Calculated properties

compound & case & functional & remark & log10 of the rate constant of crossing the barrier in s⁻¹ (100 °C) & log10 of the rate constant of crossing the barrier in s⁻¹ (200 °C) & log10 of the rate constant of crossing the barrier in s⁻¹ (300 °C) & log10 of the rate constant of crossing the barrier in s⁻¹ (400 °C) \\
\hline
α-cristobalite SiO2(101) surface with a single-silanol density of 4.9 nm⁻² & reaction O-V(NEtMe)3* → O-VH(NEtMe)2* + MeN=CHMe (β-hydride elimination; following O-H* + V(NEtMe)4 → O-V(NEtMe)3* + HNEtMe; the grafted V is bonded to one O of the surface), cell cross-section 1.63 nm² parallel to the surface & transition-state theory on ωB97M-V//r2SCAN+rVV10 & not checked against measurements; the products lie above the transition state & -12.1 & -6.9 & -3.5 & -1.1 \\